DFT results

Within r2SCAN+rVV10, Ga on Sn's site in free-standing monolayer 1T-SnS2 (remark: one charge is never the lowest in HSE06 (negative U); such values missed their lab check) is found to have an ε(+/0) − E_v of 0.85 eV, an E_c − ε(+/0) of 1.10 eV, a defect level ε(+1/0) with respect to the vacuum level of -6.26 eV, an ε(0/-) − E_v of 0.50 eV, an E_c − ε(0/-) of 1.45 eV and a defect level ε(0/-1) with respect to the vacuum level of -6.61 eV.

Within r2SCAN molecular dynamics, one impact of a neutral 25 eV Ne atom on GaN(0001), with three Cl for every four top Ga atoms (incident along the normal, on a line that passes 1.42 Å from Cl 1.8 Å above the top and 0.16 Å from Ga 0.1 Å below the top, slab at 0 K, depths below the host's highest atom, negative above it) (remark: one trajectory, not a mean) is found to have a r(projectile–nearest atom) at t = 28.7 fs of 1.51 Å, a r(projectile–nearest atom) at t = 33.6 fs of 1.58 Å, a r(projectile–nearest atom) at t = 44.5 fs of 1.84 Å, a r(projectile–nearest atom) at t = 68.6 fs of 2.19 Å, a r(projectile–nearest atom) at t = 91.6 fs of 2.47 Å and a r(projectile–nearest atom) at t = 105.5 fs of 3.56 Å.

Within vdW-DF2, iPrOH adsorbed on Ir(111), with a quarter layer of O in fcc hollows (2×2) (associative (non-dissociative) adsorption at 0.98 nm⁻²) is found to have a shortest O_ads–Ir_surf bond distance of 2.33 Å.

C_S in ordered GeSe0.75S0.25 (space group P-1, #2) (ordered alloy) was studied in r2SCAN+rVV10 with HSE06 band edges, where its 0–0 transition energy for electron capture starting from charge state 0 equals 1.17 eV, its relaxation energy E_rel (electron capture, initial charge 0) equals 1.23 eV, its average phonon energy ⟨ħω⟩ for electron trapping at a defect of charge 0 equals 21 meV and its classical electron capture barrier ΔE_b (initial charge 0) equals 0.00 eV.

A Cl atom (bonded to Al, and to Rh of the surface) of intact adsorbed AlMeCl2 on bare Rh(111) (coverage 1.01 per nm²) was studied in r2SCAN on r2SCAN+rVV10 geometries, where its ground-state partial charge on Cl from Bader analysis equals -0.67 e, its Bader charge on core-ionised Cl, counting the hole's positive charge equals -0.08 e and its ΔN_Bader of the adsorbate (core-hole state minus ground state, overestimates charge transfer) equals 0.53.

the aqueous conversion of [Fe(C2H4O7P2)(H2O)4]²⁻ (octahedral, quintet, ligand bound by 2 phosphoryl O, protonated at alcohol O) to [Fe(C2H5O7P2)(OH)(H2O)]²⁻ (tetrahedral, quintet, ligand bound by 2 phosphoryl O, protonated at alcohol O and phosphoryl O) (balanced by liquid water; ligand, in any protonation state: 1-hydroxyethane-1,1-diphosphonate) was studied in PBE0-D3(BJ)/SMD//B3LYP-D4 with no outer waters (remark: not checked against measurements), where its standard Gibbs free energy change at 25 °C equals -4.1 kJ/mol.

Within HSE06 on r2SCAN geometries, an O atom (bonded to 1 Ga and 3 Zn; 3.66 Å from the defect) at interstitial H (charge -1; as a hydroxyl; nearest metals Zn at 2.6 Å, Zn at 2.7 Å, In at 2.7 Å, In at 2.9 Å and Zn at 3.4 Å) in amorphous InGaZnO4 (remark: such values missed their lab check; a learned potential made the glass; it may ionize in a larger cell; metals trap two of the electrons, and in HSE06 such forms are almost never as stable as charge +1) is found to have a C_Q(¹⁷O) of 2.00 MHz.

Within r2SCAN on HSE06 geometries, interstitial Ti in 4H-SiC (space group P63mc) (4H polytype, charge +1, spin 3/2, about C3v symmetry, nucleus: Ti with 6 C at 2.12 to 2.34 Å and 6 Si at 2.22 to 2.47 Å, part of the defect and with the most spin) is found to have an atomic spin population (Voronoi partitioning) of 1.482 electrons.

Within HSE06, the O-site F dopant in amorphous InGaZnO (In/Ga/Zn = 1/3/6) (E_F = E_C, with ½F2 and ½O2 as reference states) (remark: a learned potential made the glass; not checked against measurements) is found to have a formation energy standard deviation among defect sites, charge +1 of 0.26 eV.

Within r2SCAN, an In atom (bonded to 5 O at 2.09 to 2.17 Å) (the higher in coupling of 2 such) in In2O3 (amorphous) (defect-free, melt-quenched sample 3) (remark: such values missed their lab check, which had only other elements; a learned potential made the glass) is found to have a ¹¹⁵In nuclear quadrupole coupling constant (C_Q) of 128 MHz and a quadrupolar asymmetry parameter η_Q of 0.81.

Ag on Ge's site in GeSi3 (space group P-4m2) (an ordered alloy) was studied in G0W0 from r2SCAN + r2SCAN relaxation energies (remark: less sure for a partly filled d or f shell; not converged with the cell's size; not checked against measurements), where its ε(0/-) − E_v equals 0.67 eV.

Within PBEsol, amorphous Mo65Al35 (melt-quenched) (remark: a learned potential made the glass) is found to have a DOS(E_F) of 0.64 states/(eV atom).

Within DD-r2SCAN, the F_i-H_i complex in monoclinic HfO2 (space group P21/c, #14) (total magnetic moment 0 μB for q = 0 and 1 μB for q = -1) (remark: one charge is never the lowest (negative U); such values missed their lab check) is found to have a vertical photoionisation energy for electron release from charge state -1 of 1.56 eV.

CO adsorbed on O-precovered Ru(0001) with 7.9 O atoms per nm² (periodic surface cell of 1.02 square nanometres) was studied in optB88-vdW//rev-vdW-DF2 (remark: the same calculation in rev-vdW-DF2 missed its lab check on clean surfaces), where its E_ads (negative if bound) equals -1.60 eV and its weakening of adsorption relative to the clean surface (positive if weaker) equals 0.39 eV.

a shorted capacitor of tetragonal (P4mm) BaTiO3 (001) between SrO-ended SrRuO3(001) electrodes (17 cation planes thick, ending in TiO2, at -1% biaxial strain, cubic perovskite SrRuO3 strained to fit the film, abrupt single-domain model) was studied in r2SCAN+rVV10 (remark: this method missed its lab check; sensitive to spin; a band edge is near the Fermi level in r2SCAN+rVV10, so carriers may spill into the film; includes any change in the interface's bonding), where its change in electron Schottky barrier height on polarization reversal (P away from minus toward the electrode) equals 1.00 eV, its switching-induced shift of the electron injection barrier, extrapolated to a thick film (P away from minus toward the electrode) equals 1.45 eV and its effective screening length equals 0.163 Å.

Within r2SCAN on HSE06 geometries, Ni_Ga in β-Ga2O3 (space group C2/m, #12) (charge -1, spin 1, on the Ga site with 6 O at a mean 2.00 Å, about Cs symmetry, nucleus: Ni with 6 O at 2.01 to 2.14 Å, part of the defect and with the most spin) is found to have an atomic spin population (Voronoi partitioning) of 1.688 electrons.

Within r2SCAN+rVV10//rev-vdW-DF2, the elementary step Si2H6_ad → 2 SiH3_ad on Si-terminated Mo3Si(110) (remark: not checked against measurements; an adsorbate has partly split) is found to have a Δ_rE for separately adsorbed species of -0.89 eV.

Within optB88-vdW//rev-vdW-DF2, surface decomposition of CH2NH2* to CHNH2* + H* on the Si termination of NiSi2(111) (remark: not checked against measurements) is found to have a Δ_rE for separately adsorbed species of 0.63 eV.

Cl_As in zinc-blende GaAs (net charge +2 e) was studied in HSE06 (partly with r2SCAN force constants) + T-matrix (remark: not checked against measurements; the defect's scattering is probably a little low; a weak resonance can come from the cell's size; rough, as a distortion around the defect is nearly unstable), where its resonant frequency of phonon–defect scattering equals 1.4 THz.

3C-SiC (F-43m) with Sn on 6.25% of the C sites (3.0×10²¹ cm⁻³) (periodic array of neutral dopants, at the undoped r2SCAN lattice, no spin-orbit coupling) was studied in r2SCAN (remark: not checked against measurements; the doped cell is a semimetal; the valence band edge is ill-defined), where its theoretical mean energy of the Sn p level in the gap (above the valence band edge) equals 0.66 eV, its theoretical bottom of the Sn p level in the gap (above the valence band edge) equals 0.20 eV, its theoretical top of the Sn p level in the gap (above the valence band edge) equals 1.11 eV, its Sn p gap-state occupancy equals 100 % and its share on Sn of the Sn p level in the gap equals 34 %.

Within ωB97M-V//ωB97X-D3(BJ), gaseous IrO2Br2 (name: dibromodioxoiridium) is found to have an energy change of the cation on relaxation from the neutral geometry of -0.27 eV and an anion relaxation energy (E_relaxed − E_neutral geometry) of -1.20 eV.

Within binary-encounter-Bethe (BEB) theory on Hartree-Fock orbitals with an ωB97M-V threshold, gaseous In(MeCp)Me2 (name: dimethyl(methylcyclopentadienyl)indium) (remark: not checked against measurements) is found to have a maximum of the total ionization cross section σ_ion(E) for electron collisions of 23.9 Å² and an electron ionization (EI) cross-section peak energy of 73 eV.

Al(Me-amd)Cl2(ads) → AlCl2(ads) + Me-amd(ads) on Al3Sc(111) (Al/Sc-terminated) (Me-amd: N,N'-dimethylacetamidinate) was studied in optB88-vdW//rev-vdW-DF2 (remark: this method puts whole depositions too far uphill; a pose with a barely broken bond is lower), where its Δ_rE for separately adsorbed species equals -0.02 eV.

An O atom (neighbours In at 2.04 Å (which has 6 O), In at 2.14 Å (5 O), In at 2.15 Å (7 O); 3.4 Å from the defect) at an O vacancy (charge 0; the missing O was bonded to 1 In and 2 Ga; nearest metals Ga at 1.4 Å, Ga at 1.6 Å, In at 2.6 Å, In at 3.8 Å and In at 3.9 Å) in amorphous indium-gallium oxide (1:1 In:Ga) was studied in LAK ΔSCF on r2SCAN geometries (remark: not checked against measurements; a learned potential made the glass), where its O 1s core-level shift (CLS) from the mean O binding energy in the pristine film equals -0.65 eV.

Within rev-vdW-DF2//r2SCAN+rVV10, MoO2Cl2 adsorbed on a full inhibitor layer of acetic acid (bound by AcOH → C2H3O* + O* + ½ H2; 3.9 per nm²), less one molecule per cell, on Mo (110), bare (1.54 nm² periodic slab model) (remark: not checked against measurements) is found to have a molecular E_ads, negative for exothermic adsorption of -2.25 eV.

Within transition-state theory on rev-vdW-DF2//r2SCAN+rVV10, tetrakis(tert-butoxo)hafnium adsorbed on amorphous WO3 with 4.1 OH per nm² (a model of tungsten's native oxide) (1.46 nm² cell, gas at 10 Pa) (remark: not checked against measurements; one patch of a glass that a learned potential made) is found to have a log10(equilibrium coverage) of the molecularly adsorbed species at 250 °C, as a fraction of sites and with reactions neglected of -6.1.

Co on Al's site in alpha-AlF3 (space group R-3c) (with the pure elements as reservoirs) was studied in r2SCAN with HSE06 band edges (remark: not checked against measurements), where its defect formation enthalpy with the Fermi energy at midgap equals 7.07 eV and its most stable charge state with the Fermi level at midgap equals -1 e.

Within r2SCAN + T-matrix and Boltzmann transport, Co on In's site in zinc-blende InP (space group F-43m) (charge -1, 3 unpaired electrons, no free-carrier scattering, 1e20 defects/cm³) (remark: this method missed its lab check on dopants that give free carriers; leaves out scattering by the defect's spin or reorientation) is found to have a phonon thermal conductivity at room temperature with the defect's mass mismatch but unchanged force constants of 42.4 W m⁻¹ K⁻¹.

Within CCSD(T)//PBE0-D3(BJ), the gas-phase reaction In(OEt)3 + H2S → In(OEt)2(SH) + EtOH (remark: not checked against measurements) is found to have a ΔrH(298 K) of -58.2 kJ/mol.

Within r2SCAN on r2SCAN+rVV10 geometries, a surface W atom (bonded to 10 W, and to Hf of the adsorbate; 0.2 Å below the adsorbate-free surface's top heavy atom) beside intact adsorbed HfBr4 on bare (110)-oriented tungsten surface (coverage 0.88 × 10¹⁴ cm⁻²) (remark: at best metastable, as a reacted form is lower) is found to have a ground-state partial charge on W from Bader analysis of -0.38 e and a Bader charge on core-ionised W, counting the hole's positive charge of -0.99 e.

Within DD-RSH-CAM, interstitial Pt in C (space group Fd-3m) (remark: a lower state may be missing; spin-orbit coupling matters here, and is left out; less sure for a partly filled d or f shell; not converged with the cell's size; this method missed its lab check) is found to have an ε(2+/+) − E_v of 0.72 eV, an E_c − ε(2+/+) of 4.83 eV, an ε(+/0) − E_v of 2.07 eV, an E_c − ε(+/0) of 3.49 eV, an ε(0/-) − E_v of 3.10 eV and an E_c − ε(0/-) of 2.46 eV.

oxygen interstitial (O_i) in a-In-Ga-Zn-O with In:Ga:Zn = 2:1:3 was studied in HISS (remark: a learned potential made the glass; not checked against measurements, and a related check on crystals missed), where its standard deviation among sites of the thermodynamic charge transition level (0/-2) equals 0.29 eV and its site-to-site standard deviation of the charge transition level ε(0/-2) relative to the VBM equals 0.25 eV.